## monoclinic SnCd<sub>2</sub>Ag<sub>2</sub>Au<sub>4</sub> in C2/m
BEEF-vdW results
remark: doubtful: the cell and its end members may not have kept one structure
mixing enthalpy with respect to C2/m Au<sub>4</sub>Ag<sub>2</sub>Cd<sub>3</sub> and C2/m Au<sub>4</sub>Ag<sub>2</sub>Sn<sub>3</sub>: 1.891 meV/atom